Compound  Space group  Theory  Remark  Energy of mixing from Sr2SnO4 and Ca2SnO4 in the I4/mmm structure [meV/atom]
orthorhombic ordered Sr0.5Ca1.5SnO4  No. 38  SevenNet-l3i5 (machine-learned potential)  doubtful: the cell and its end members may not have kept one structure  6.222
orthorhombic ordered Sr1.5Ca0.5SnO4  No. 38  rigid-ion Morse (force field)  doubtful: the cell and its end members may not have kept one structure  8.695